At the harmonic transition-state theory on rev-vdW-DF2 level, the reaction Ta((CH3)3CN)(N(CH3)2)3(NH3)* → Ta((CH3)3CN)(N(CH3)2)2(NH3)* + N(CH3)2* on N-terminated ε-TaN(10-11) (remark: this method missed its lab check on barriers) shows a log10 of the reverse rate constant in s⁻¹ at 300 °C, per site at unit coverages of -7.7.